Calculated properties

Crystal; Space group; Method; Result
C15H18O4S; P-1, triclinic; r2SCAN+rVV10; CBM effective mass 26.00 m_0
AmOI; P4/nmm, tetragonal; r2SCAN+rVV10; "spontaneous magnetization 0.95 T; spin polarization P at the Fermi energy 100 %"
Na2CaHfSe4; P2/m, monoclinic; DFT (r2SCAN); "effective mass of holes in the b direction 0.25 m_0; mh* (3° from a) 0.91 m_0; hole effective mass at 3° from the normal to the ab plane 7.1 m_0"
Hf2Pd2Al; P4/mbm, tetragonal; DFT (r2SCAN); "main component Vzz of the EFG tensor at Hf 17.2 ×10²¹ V/m²; asymmetry parameter of the electric field gradient at Hf 0.47; abs(CQ) for Hf 1399 MHz; highest NQR transition frequency for Hf 293 MHz; main component Vzz of the EFG tensor at Pd 11.3 ×10²¹ V/m²; asymmetry parameter of the electric field gradient at Pd 0.37"